Simulation summary

optPBE-vdW predicts that RhNa₂ (Fm3̄m) has a largest local magnetic moment (spin contribution) of 0.770 Bohr magnetons.
Experimentally, unstrained FeBiO3 (R3c) has an ordered moment of 3.8 μB (for Fe, approximate). PBEsol predicts that alpha-FeBiO₃ (-1% axial strain in the [0001] direction) has a largest local magnetic moment (spin contribution) of 3.512 Bohr magnetons, a strain energy Es of 0.467 meV/atom and a uniaxial stress (tension positive) of -1.235 GPa.
HSE06 gives HgRuSr₂O₆ (C2/m) (cell parameters taken from Sr₂RuZnO₆) a largest local magnetic moment (spin contribution) of 1.173 Bohr magnetons.
PBEsol+U gives AlNi₂AgO₄ (I4̄2m) ((110) in-plane biaxial strain of +2.4%, no out-of-plane cell relaxation) a largest local magnetic moment (spin contribution) of 1.644 Bohr magnetons.
AM05 gives MoCs₂OBr₅ (I4mm) (+1.5% isotropic strain within the (001) plane) a largest local magnetic moment (spin contribution) of 0.834 Bohr magnetons, a strain energy Es of 0.566 meV/atom and an average in-plane stress (tensile positive) of 0.163 GPa.
LDA+U gives CrRbF₆ (R3̄) (-2.4% isotropic strain within the (0001) plane) a largest local magnetic moment (spin contribution) of 1.067 Bohr magnetons and an average in-plane stress (tensile positive) of -2.236 GPa.
BEEF-vdW predicts that CoK₂F₂Br₂ (C2/m) has a largest local magnetic moment (spin contribution) of 2.586 Bohr magnetons.
r2SCAN+D3(BJ) predicts that RhFr₂F₅ (P4/mmm) (-1% isotropic strain within the (001) plane) has a largest local magnetic moment (spin contribution) of 0.000 Bohr magnetons, a strain energy Es of 0.618 meV/atom and an average in-plane stress (tensile positive) of -0.435 GPa.
LDA gives V₂MgF₆ (C2/m) (remark: not the ground state) a largest local magnetic moment (spin contribution) of 3.049 Bohr magnetons.
HLE17 predicts that MnCd₂I₆ (P3̄1m) (cell parameters taken from Ca₂MnI₆) has a largest local magnetic moment (spin contribution) of 4.570 Bohr magnetons.
HSE06 gives Mn2GaSi (P4/mmm) (on the lattice of Mn2AlSi) (remark: doubtful: the cells may be in different spin or electronic states, so their differences needn't come from the stated change) a largest local magnetic moment (spin contribution) of 3.150 Bohr magnetons.
rMS-RPBEl predicts that MoN2F4 (P-1) (-1.6% uniaxial strain along [100]) has a largest local magnetic moment (spin contribution) of 1.740 Bohr magnetons.
r2SCAN gives V₂Ba₂Se₂OF₂ (I4/mmm) (-0.75% axial strain in the [100] direction) (remark: not the ground state; doubtful: two programs disagree under PBEsol) a largest local magnetic moment (spin contribution) of 2.357 Bohr magnetons, a strain energy Es of 0.430 meV/atom and a uniaxial stress (tension positive) of -0.941 GPa.
LDA predicts that RhBaAsO₆ (P312) has a largest local magnetic moment (spin contribution) of 0.990 Bohr magnetons.
r2SCAN+rVV10 predicts that Mn₂Sr₂OTe₂F₂ (I4/mmm) (-1% axial strain in the [110] direction) has a largest local magnetic moment (spin contribution) of 4.117 Bohr magnetons, a strain energy Es of 0.622 meV/atom and a uniaxial stress (tension positive) of -1.013 GPa.
PBEsol+U gives MnLiCsTe₂ (I4̄m2) (-1.6% isotropic strain within the (001) plane) (remark: not the ground state) a largest local magnetic moment (spin contribution) of 4.526 Bohr magnetons.